{"formula": "amorphous Ta2O5 film surface with an areal OH density of 4.7/nm²", "case": "reaction [C2H3O2]* + MoO2Cl2 → Cl* + [C2H3O2]MoO2Cl* at a full inhibitor layer of acetic acid (bound by AcOH + OH* → C2H3O2* + H2O; 3.9 per nm²), lateral cell area 1.27 nm², under 10 Pa of gas", "xc": "transition-state theory on optB88-vdW//r2SCAN+rVV10", "remark": "not checked against measurements; a lower path may exist; from a constrained structure, not a true saddle; in the adsorbed product the ligand only bridges to the surface; one patch of a glass that a learned potential made; the reference layer relaxed to a lower form; the slab has a lower form; the top may be a constrained point on the way into the layer; with estimated vibrations", "log kb (base 10, backward reaction, s⁻¹) at 400 °C": 12.0}
{"formula": "Ir adatom on a free-standing 1H-TaS2 monolayer with a V_S2 column vacancy (top and bottom S of the same column missing)", "xc": "rev-vdW-DF2", "remark": "the same calculation in r2SCAN+rVV10 missed its lab check", "E_sheet + E_free atom − E_sheet+atom at the most stable site [eV]": 8.50, "relative energy of the permeation transition state (reference: isolated atom) [eV]": -6.99, "energy change on moving one Ir atom from the bulk to its most stable site [eV]": -0.79, "energy of the penetration transition state referenced to bulk Ir [eV]": 0.73, "energy of the lowest-energy site referenced to the adatom on the pristine sheet [eV]": -2.81, "energy change from an adatom on the pristine sheet to the transition state for crossing the sheet [eV]": -1.30}
{"formula": "monoclinic HfO2", "case": "Ti at an interstitial site, spin magnetic moments of 0 and 1 μB in charge states 0 and -1, respectively", "xc": "HSE06", "remark": "the spin is unsure; a lower electronic state was found; the host also self-traps holes; such energies were too low in their lab check", "vertical luminescence energy for valence-band hole capture, initial defect charge -1 [eV]": 4.31}
{"formula": "gaseous Bi(OMe)", "case": "name: methoxobismuth", "xc": "ωB97M-V//ωB97X-D3(BJ)", "ground-state multiplicity": 3}
{"formula": "amorphous In-Ga-O with In:Ga = 3:1", "case": "O atom (bonded to 4 In; 3.40 Å from the defect) at an O vacancy (charge 0; the missing O was bonded to 3 In; nearest metals In at 1.8 Å, In at 2.2 Å, In at 2.3 Å, In at 2.8 Å and Ga at 3.8 Å)", "xc": "HSE06 on r2SCAN geometries", "remark": "such values missed their lab check; a learned potential made the glass", "electric quadrupole coupling constant C_Q of the O-17 nucleus [MHz]": 2.15}
{"formula": "the gas-phase dissociation YFCl2 → YFCl + Cl", "xc": "B2GP-PLYP-D3(BJ)//ωB97X-D3(BJ)", "remark": "not checked against measurements", "energy required to break the bond at T = 0 K [eV]": 5.23}
{"formula": "cubic GaN", "sg": "F-43m", "case": "Ga-site Fe at the (111) ISF, in the q = 0 charge state", "xc": "HSE06 on r2SCAN geometries", "remark": "not checked against measurements", "segregation energy at the site closest to the fault plane (negative = bound) [eV]": 0.001, "E_seg at the most stable site near the fault, negative for binding [eV]": -0.003}
{"formula": "La/Sc co-substituted Sr3Ti2O7 (Ruddlesden-Popper phase, 1 La replacing Sr and 1 Sc replacing Ti in 2 f.u.)", "case": "lowest arrangement found, stress-free, space group P1, the ideal Ruddlesden-Popper cell's axes a ≤ b", "xc": "PBEsol on r2SCAN+rVV10 geometries", "remark": "not checked against measurements", "a-axis Born effective charge averaged over the Ti atoms [e]": 6.41, "mean titanium dynamical effective charge along the b axis [e]": 6.38, "average c-axis Born charge of titanium [e]": 5.23, "a-axis Born effective charge averaged over the Sc atoms [e]": 5.04, "mean scandium dynamical effective charge along the b axis [e]": 5.03, "average c-axis Born charge of scandium [e]": 4.40}
{"formula": "GaMe3 adsorbed on hydroxylated β-Ga2O3(010), with 5.8 terminal OH and 5.8 bridging OH per nm²", "case": "coverage 0.73 per nm², intact", "xc": "r2SCAN+rVV10", "shortest Ga-O bond length between adsorbate and surface [Å]": 2.12, "largest adsorption-induced change in Ga-C bond length [Å]": 0.032}
{"formula": "a-In–Ga–Zn–O with cation ratio In:Ga:Zn = 2:1:2", "case": "Zn atom (bonded to 4 O; 3.46 Å from the defect) at interstitial H (charge -1; as H on metal; nearest metals Zn at 1.6 Å, Ga at 1.8 Å, In at 3.0 Å, Zn at 3.5 Å and In at 3.5 Å)", "xc": "HSE06 on r2SCAN geometries", "remark": "such values missed their lab check; a learned potential made the glass; usually not the lowest form at this charge; includes a lasting rearrangement of the glass", "C_Q(⁶⁷Zn) [MHz]": 32.8}
{"formula": "clean Cu(111) surface", "case": "reaction Si(nBu)(OH)3 → Si(nBu)(OH)2* + OH* (Si(nBu)(OH)3 = butyltrihydroxysilane), 0.88 nm² supercell", "xc": "r2SCAN+rVV10", "atoms-in-molecules (AIM) charge of the reacting Si atom at the transition state [e]": 2.56, "atoms-in-molecules (AIM) charge of the reacting O atom at the transition state [e]": -1.26}
{"formula": "an isolated pair of neutral Ti and Nb atoms", "case": "lowest electronic state found, relative to the separate atoms", "xc": "scalar-relativistic r2SCAN", "remark": "not checked against measurements; r2SCAN's free Ti atom has a configuration that isn't the lowest in CCSD(T)", "pair potential V(r) at r = 0.9 Å [eV]": 178.6, "pair potential V(r) at r = 1 Å [eV]": 108.4, "pair potential V(r) at r = 1.1 Å [eV]": 65.22, "pair potential V(r) at r = 1.2 Å [eV]": 38.51, "pair potential V(r) at r = 1.3 Å [eV]": 21.75, "pair potential V(r) at r = 1.4 Å [eV]": 11.27}
{"formula": "the reaction Ir(C2H4)2(acac)* → Ir(C2H4)(acac)* + C2H4* on Ir(111)", "case": "acac: acetylacetonate", "xc": "RPBE//rev-vdW-DF2", "remark": "this method puts whole depositions too far uphill", "energy change of the surface reaction, each species adsorbed on its own [eV]": -0.84}
{"formula": "MgCl2(10-14)", "case": "reaction Mg* + 2 Cl* + Hhfac(g) → Mg vacancy + MgCl(hfac)(g) + HCl(g) at a top Mg atom (originally bonded to 5 Cl), 1.56 nm² surface cell", "xc": "HSE06-D3(BJ)//r2SCAN+rVV10", "remark": "r2SCAN+rVV10 missed its lab check on which materials etch", "overall reaction energy per atom removed [eV]": 2.82}
{"formula": "h-BN (monolayer, free-standing), defect: Ga_B", "xc": "r2SCAN+rVV10+SOC", "remark": "such values missed their lab check", "E(0/−) - E_VBM [eV]": 3.77, "position of the 0/-1 defect transition level relative to E_vac [eV]": -2.27}
{"formula": "bare W(110)", "case": "reaction C4H10N* → C4H9* + HN* at a full inhibitor layer of butylamine (bound by BuNH2 → C4H10N* + ½ H2; 6.1 per nm²), 1.48 nm² cell", "xc": "transition-state theory on rev-vdW-DF2//r2SCAN+rVV10", "remark": "r2SCAN+rVV10 missed its lab check on layers' densities and losses; the loss may only thin the layer; the product can fall back, so it assumes a further step that takes 1 s; the products may lie far above their lowest places; with estimated vibrations", "log10(net TOF / s⁻¹) at 150 °C, without competing reactions": -2.0, "log10(net TOF / s⁻¹) at 250 °C, without competing reactions": 1.0, "log10(net TOF / s⁻¹) at 350 °C, without competing reactions": 2.8, "log10(net TOF / s⁻¹) at 450 °C, without competing reactions": 2.8}
{"formula": "free pair of neutral oxygen and yttrium atoms", "case": "lowest state found, impact parameter b = 0, vs. Ecm", "xc": "scalar-relativistic Hartree-Fock", "remark": "not checked against measurements", "distance of closest approach at 1 eV [Å]": 1.391, "distance of closest approach at 3 eV [Å]": 1.339, "distance of closest approach at 10 eV [Å]": 1.220, "distance of closest approach at 30 eV [Å]": 1.053, "distance of closest approach at 100 eV [Å]": 0.845, "distance of closest approach at 300 eV [Å]": 0.646}
{"formula": "Ag_6 cluster on Ru(0001) with a 1/4 ML (2×2) O overlayer in hcp hollow sites", "case": "no reaction with the surface", "xc": "r2SCAN+rVV10", "remark": "this method missed its lab check; a larger cell may hold a lower, longer shape; the slab's magnetism may be an artefact", "energy of the heaped or upright form less the flat-lying form [eV]": 0.29}
{"formula": "a-In–Ga–Zn–O with cation ratio In:Ga:Zn = 1:1:2", "case": "O atom (bonded to 1 In, 1 Ga and 2 Zn; to 1 In, 1 Ga and 1 Zn without the defect; 3.72 Å from the defect) at an O vacancy holding two H (charge 0; as two H on metals; the missing O was bonded to 2 In and 2 Zn; nearest metals Zn at 2.1 Å, Zn at 2.2 Å, In at 2.2 Å, In at 2.5 Å and Zn at 3.5 Å)", "xc": "HSE06 on r2SCAN geometries", "remark": "such values missed their lab check; a learned potential made the glass", "electric quadrupole coupling constant C_Q of the O-17 nucleus [MHz]": 1.24}
{"formula": "NbO + Cl⁺ + 2e⁻ channel in the electron ionization of gas-phase NbOCl", "xc": "PBE0-D3(BJ)//ωB97X-D3(BJ)", "remark": "not checked against measurements", "thermodynamic threshold energy at 0 K [eV]": 17.38}
{"formula": "cubic ScAl3", "sg": "Pm-3m", "case": "In substitutional on Sc", "xc": "PBEsol + defect scattering theory", "remark": "not checked against measurements", "dilute-limit defect resistivity per at.% [μΩ cm per at.%]": 15.6}
{"formula": "free pair of neutral hydrogen and fluorine atoms", "case": "lowest state found, impact parameter b = 0, vs. Ecm", "xc": "scalar-relativistic CCSD(T)", "remark": "not checked against measurements", "distance of closest approach at 1 eV [Å]": 0.608, "distance of closest approach at 3 eV [Å]": 0.582, "distance of closest approach at 10 eV [Å]": 0.519, "distance of closest approach at 30 eV [Å]": 0.4233, "distance of closest approach at 100 eV [Å]": 0.2944, "distance of closest approach at 300 eV [Å]": 0.1784}
{"formula": "hydrogen-terminated silicon (110) surface with one H atom on each topmost Si", "case": "reaction Si-H* + SnCl4 → Si-Cl* + SnHCl3, 1.25 nm² supercell", "xc": "optB88-vdW//r2SCAN+rVV10", "remark": "r2SCAN+rVV10 missed its lab check on barriers", "activation barrier from the adsorbed state [eV]": 1.28, "transition-state level, with the zero of energy at the separated reactants [eV]": 0.80}
{"formula": "wurtzite GaN with Gd on 25% of the cation sites", "case": "stress-free, one quasi-random Ga36Gd12N48 cell", "xc": "r2SCAN", "remark": "not checked against measurements", "cell parameter a [Å]": 3.355, "c [Å]": 5.320}